Calculated properties

DFT-PBEsol run on clean Si(001)-2×1, band of the Si-H stretch of SiH bonded to two Cl and Si (one mode per cell) at the reacting site after the step SiH2Cl2(g) → SiHCl2* + H* (at the two atoms of one dimer (bare Si and bare Si)), 2.4 nm² cell (remark: not checked against measurements; the product may have lower forms; rough, from few k-points) finished: IR band intensity per simulation cell (sum over both field directions parallel to the surface) = 170 km/mol
DFT-PBEsol run on hydroxylated α-cristobalite SiO₂(101) (single silanols, 4.9 OH/nm²), band of the O-H stretch of weakly hydrogen-bonded OH bonded to Si (one mode per cell) at the reacting site before the step O-H* + Hf(NEtMe)4 → O-Hf(NEtMe)3* + HNEtMe, slab model with a cell area of 1.6 nm² (remark: not checked against measurements) finished: out-of-plane IR intensity per cell = 15 km/mol
DFT-PBEsol run on NH₂/NH-terminated β-Si₃N₄(0001) (6.0 NH₂ nm⁻², 6.0 NH nm⁻²), band of the antisymmetric deformation of CH3 bonded to N (8 modes per cell) at the reacting site after the step N-H* + HfCp(NMe2)3 → N-Hf(C5H5)(NMe2)2* + HNMe2, slab model with a cell area of 1.5 nm² (remark: not checked against measurements; the product may have lower forms; rough, from few k-points) finished: IR band intensity per simulation cell (sum over both field directions parallel to the surface) = 87 km/mol
DFT-PBEsol run on hydroxylated (1̄11) surface of monoclinic HfO₂ with 2.3 terminal OH/nm² and 2.3 bridging OH/nm², band of the Hf-O stretch of OH bonded to Hf (one mode per cell) at the reacting site before the step O-H* + Hf(OMe)4 → O-Hf(OMe)3* + MeOH, slab model with a cell area of 1.3 nm² (remark: not checked against measurements; less sure, as it couples to atoms that were held) finished: out-of-plane IR intensity per cell = 22 km/mol